DFT results

the reaction IrCp(CO)2(g) + 1/6 (CH3)3CNH2(g) → Ir(s) + CpH(g) + 1/6 CH3CCH(g) + 1/6 HCN(g) + 2 CO(g) was studied in ωB97M(2) with measured sublimation enthalpies (remark: the same calculation in ωB97M-V missed its lab check), where its reaction enthalpy at 298 K equals 2.35 eV.
Cu on C's site in C (Fd-3m) (charge 0, spin 3/2, about Td symmetry, nucleus: Cu with 4 C at 1.79 Å, part of the defect and with the most spin) was studied in DD-PBE0 on HSE06 geometries (remark: transition-metal guests' couplings missed their lab check; the orbital term is left out, and may be large), where its axial ⁶³Cu hyperfine coupling b (A∥ = a + 2b) equals 0.00 MHz.
PdH (Fm-3m, No. 225) (geometry optimized at the r²SCAN level) was studied in PBEsol (remark: the lattice has imaginary phonons at 295 K in one or more functionals), where its mean Fermi velocity equals 7.92 ×10⁵ m/s.
an isolated slab with 8 metal-atom layers built from bulk Fm-3m ZrO2 in the (110) orientation (2 H2O adsorbed on each surface per 36 Å² cell) was studied in PBEsol on r2SCAN+rVV10 geometries (remark: not checked against measurements; the film left that phase as it relaxed, and what it became depends on the search), where its excess energy per surface area (mean of both faces, relative to the crystal and free H2O at 0 K) equals -0.242 J/m² and its energy relative to the bulk monoclinic (P21/c) phase and free H2O at 0 K equals 74.4 meV per cation.